Computed values

Formula  Space group  Method  DOS at the Fermi level [per eV per atom]
La2RhGa8  P4/mmm, No. 123  DFT (r2SCAN)  0.35